With GFN1-xTB (tight binding), we obtain for Ge7C (space group P-43m) a Vickers hardness (empirical estimate) of 5.510 GPa, a longitudinal speed of sound in a polycrystal of 5.107 km/s, a transverse speed of sound in a polycrystal of 2.680 km/s and an elastic Debye temperature of 322.1 K.

With PET-OMat-S (machine-learned potential), we obtain for ordered GaSb0.25As0.75 (space group P-43m) a Vickers hardness (empirical estimate) of 5.305 GPa, a longitudinal speed of sound in a polycrystal of 4.441 km/s, a transverse speed of sound in a polycrystal of 2.619 km/s and an elastic Debye temperature of 294.1 K.

With PBEsol, we obtain for GaAl3Sb2As2 (space group Pm) a Vickers hardness (empirical estimate) of 4.953 GPa, a longitudinal speed of sound in a polycrystal of 4.900 km/s, a transverse speed of sound in a polycrystal of 2.741 km/s and an elastic Debye temperature of 307.2 K.

With PBE, we obtain for InGaAl2Sb4 (space group I-42m) a Vickers hardness (empirical estimate) of 4.025 GPa, a longitudinal speed of sound in a polycrystal of 4.120 km/s, a transverse speed of sound in a polycrystal of 2.356 km/s and an elastic Debye temperature of 247.1 K.

Calculations on Ga6PN5 (space group P31m) with PBE yield a Vickers hardness (empirical estimate) of 13.29 GPa, a longitudinal speed of sound in a polycrystal of 6.919 km/s, a transverse speed of sound in a polycrystal of 3.994 km/s and an elastic Debye temperature of 561.1 K.

With GFN1-xTB (tight binding), we obtain for B6N3As2P (space group P31m) a Vickers hardness (empirical estimate) of 21.12 GPa, a longitudinal speed of sound in a polycrystal of 9.826 km/s, a transverse speed of sound in a polycrystal of 5.774 km/s and an elastic Debye temperature of 900.0 K.

With LDA, we obtain for In4P3Sb (space group P-43m) a Vickers hardness (empirical estimate) of 4.333 GPa, a longitudinal speed of sound in a polycrystal of 4.405 km/s, a transverse speed of sound in a polycrystal of 2.352 km/s and an elastic Debye temperature of 260.8 K.

With r2SCAN+D3(BJ), we obtain for InAlGaN3 (space group Cc) a Vickers hardness (empirical estimate) of 14.62 GPa, a longitudinal speed of sound in a polycrystal of 7.369 km/s, a transverse speed of sound in a polycrystal of 4.090 km/s and an elastic Debye temperature of 590.3 K.